Calculated properties

N on O's site with added H near the interface of amorphous SiO2 on amorphous InGaZnO4 (model 2), 1.5 Å into the amorphous InGaZnO4 from interface 1
functional: TASK
remark: one site in one model; a metastable level in HSE06; the glass itself may hold the carrier; the passivant doesn't stay bonded at the defect; includes a wider rearrangement of the stack; an unsure charge correction; its depth differs with its charge; the same calculation in HSE06 missed its lab check
(+2/+1) charge transition level above the VBM of amorphous InGaZnO4: 0.48 eV

oxygen vacancy near the a-Al2O3/a-InGaZnO4 interface, 2-coordinated site (all Al) in amorphous Al2O3, 2.0 Å away from interface 2
functional: hybrid DFT (HSE06)
remark: one site in one model; one charge is only metastable; this method missed its lab check
(+1/0) charge transition level above the VBM of amorphous InGaZnO4: 2.88 eV
trap depth below the conduction band of amorphous InGaZnO4, +1/0 transition: -0.25 eV
(+1/0) charge transition level above the VBM of amorphous Al2O3: 2.68 eV
trap depth below the conduction band of amorphous Al2O3, +1/0 transition: 2.76 eV